DFT results

* reaction 2 Ni(iPr-dad)2(g) + 3/2 [AlCl3]2(g) → Ni2Al3(s) + 8 CH3CCH(g) + 8 HCN(g) + 15/2 H2(g) + 9 HCl(g), iPr-dad: 1,4-diisopropyl-1,4-diazabutadiene: ωB97M(2) with measured sublimation enthalpies and rev-vdW-DF2's formation energy of the solid (remark: the same calculation in ωB97M-V missed its lab check) reaction enthalpy at 298 K 35.36 eV
* the reaction WH2Cp2(g) + 13 O2(g) → W(s) + 10 CO2(g) + 6 H2O(g): ωB97M-V with measured sublimation enthalpies (remark: this method missed its lab check) reaction enthalpy at 298 K -57.59 eV
* reaction CoCp2(g) + 10 HCOOH(g) → Co(s) + 20 CO(g) + 15 H2(g): ωB97M(2) with measured sublimation enthalpies (remark: the same calculation in ωB97M-V missed its lab check) reaction enthalpy at 298 K 14.72 eV